DFT results

OH-terminated amorphous InGaZnO<sub>4</sub> (6.9 OH nm⁻²), band of the O-H stretch of hydrogen-bonded OH bonded to Ga and In (one mode per cell) at the reacting site before the step O-H* + O-MoO2Cl* → (O)2MoO2* + HCl (earlier: MoO2Cl2 binds at O-H and loses Cl as HCl), cell covering 1.2 square nanometres / rev-vdW-DF2 (remark: not checked against measurements; one small patch, and a learned potential made the glass) / IR intensity per cell from the dynamic dipole normal to the surface 87 km/mol
OH-terminated amorphous SiO<sub>2</sub> (4.1 OH nm⁻²), band of the Si-O stretch of OH bonded to Si (the higher in wavenumber of 2 such; one mode per cell) at the reacting site before the step O-H* + O-HfBr3* → (O)2HfBr2* + HBr (earlier: HfBr4 binds at O-H and loses Br as HBr), cell covering 1.5 square nanometres / DFT-PBEsol (remark: not checked against measurements; one small patch, and a learned potential made the glass) / IR intensity per cell from the dynamic dipole normal to the surface 28 km/mol
clean α-Al<sub>2</sub>O<sub>3</sub>(0001) surface, band of the Mo-O stretch of O bonded to two Al and Mo (mixed with the skeletal bend at Al bonded to six O; one mode per cell) at the reacting site after the step MoF6 → MoF5* + F*, cell covering 1.4 square nanometres / r2SCAN+rVV10 (remark: not checked against measurements; the product may have lower forms) / IR intensity per cell from the dynamic dipole normal to the surface 31 km/mol
Cl–Si(111) (one Si–Cl bond per surface Si), band of the Si-Cl stretch of Cl bonded to Si (one mode per cell), cell covering 1.2 square nanometres / DFT-PBEsol (remark: not checked against measurements) / IR intensity per cell from the dynamic dipole normal to the surface 71 km/mol
β-Si3N4(0001) with 6.0 NH2 and 6.0 NH per nm², band of the rock of CH3 bonded to N (the 2nd highest in wavenumber of 3 such; one mode per cell) at the reacting site after the step N-Hf(NH2)(NMe2)2* + NH3 → N-Hf(NH2)2(NMe2)* + HNMe2 (earlier: Hf(NMe2)4 binds at N-H and loses NMe2 as HNMe2, then NH3 replaces the grafted group's NMe2 with NH2, releasing HNMe2), 1.5 nm² cell / DFT-PBEsol (remark: not checked against measurements; another conformer than in r2SCAN+rVV10; the product may have lower forms; rough, from few k-points) / in-plane IR intensity per cell (x + y) 4.1 km/mol
NH<sub>2</sub>/H-terminated AlN(10-10) (one NH<sub>2</sub> on each surface Al, one H on each surface N), band of the antisymmetric N-H stretch of hydrogen-bonded NH2 bonded to Al and Hf (one mode per cell) at the reacting site after the step N-H* + N-Hf(NH2)3* → (N)2Hf(NH2)2* + NH3 (earlier: HfCl4 binds at N-H and loses Cl as HCl, then NH3 replaces the grafted group's Cl with NH2, releasing HCl (three times)), cell covering 0.9 square nanometres / DFT-PBEsol (remark: not checked against measurements; the product may have lower forms; rough, from few k-points) / in-plane IR intensity per cell (x + y) 440 km/mol
amorphous Si<sub>2</sub>N<sub>2</sub>O surface terminated with 1.7 NH<sub>2</sub>, 3.4 OH and 3.4 NH groups per nm², band of the O-H stretch of weakly hydrogen-bonded OH bonded to Si (one mode per cell), cell covering 1.2 square nanometres / r2SCAN+rVV10 (remark: not checked against measurements; one small patch, and a learned potential made the glass) / IR intensity per cell from the dynamic dipole normal to the surface 15 km/mol
O-terminated TiN(111) (a full O layer at the next N sites) with H on 1/3 of the O atoms, band of the antisymmetric deformation of CH3 bonded to Si (6 modes per cell) at the reacting site after the step O-H* + SiMe3(NMe2) → O-SiMe3* + HNMe2, cell covering 0.9 square nanometres / rev-vdW-DF2 (remark: not checked against measurements; an idealized termination; the product may have lower forms) / IR intensity per cell from the dynamic dipole normal to the surface 11 km/mol
GaN(10-10) (bare), band of the Ga-N stretch of N bonded to three Ga and Hf (mixed with the symmetric Hf-N stretch of N bonded to three Ga and Hf; the higher in wavenumber of 2 such; one mode per cell) at the reacting site after the step HfCl4 → HfCl3* + Cl*, cell covering 1.0 square nanometres / DFT-PBEsol (remark: not checked against measurements; the product may have lower forms) / IR intensity per cell from the dynamic dipole normal to the surface 28 km/mol
bare Ru(0001), band of the symmetric Ru-Si stretch of Si bonded to three Ru (one mode per cell) at the reacting site after the step SiH2Cl* → SiH2* + Cl* (earlier: SiH2Cl2 dissociates at its bond to Cl), 1.0 nm² cell / r2SCAN+rVV10 (remark: not checked against measurements; two H had left the Si atom beforehand, which the equation doesn't show; the product may have lower forms) / IR intensity per cell from the dynamic dipole normal to the surface 0.1 km/mol
bare Rh(111), band of the antisymmetric C-H stretch of CH3 bonded to C (one mode per cell) at the reacting site before the step Et* + H* → C2H6 (earlier: C2H6 dissociates at a bond to H), 1.0 nm² cell / rev-vdW-DF2 (remark: not checked against measurements) / IR intensity per cell from the dynamic dipole normal to the surface 0.2 km/mol
Ir(111), with a quarter layer of O in fcc hollows (2×2), band of the symmetric Ir-O stretch of O bonded to two Ir and Ru (one mode per cell) at the reacting site after the step RuCp2 → Ru(C5H5)* + C5H5*, 1.0 nm² cell / r2SCAN+rVV10 (remark: not checked against measurements; the product may have lower forms) / IR intensity per cell from the dynamic dipole normal to the surface 0.1 km/mol